First-principles data

formula & case & theory & remark & electron Schottky barrier shift (positive if the effective work function rises) [eV] \\
\hline
Ti vacancy in a stack of monoclinic HfO2(010) between TiN(001) electrodes & 4.2 Å inside the electrode from interface 1, at a site bonded to 6 N, 9.4×10¹³ per cm² & LAK & one site in one model; only its sign was checked against measurements & -0.01 \\